Computed values

crystal	symmetry	method	majority-minus-minority spin polarisation of the current [%]	smallest unscreened plasma frequency for any polarisation direction [eV]	plasma frequency maximized over polarization directions [eV]	ρλ [10⁻¹⁶ Ω m²]	resistivity–mean free path product along the most favorable axis [10⁻¹⁶ Ω m²]	worst-axis ρλ product [10⁻¹⁶ Ω m²]
BaNi2P2	I4/mmm	DFT-r2SCAN	0.0	3.07	5.67	10.7	8.2	27.1
Y$_3$Ni$_2$	C2/m	DFT-r2SCAN	0.0	2.17	3.20	20.3	15.5	31.8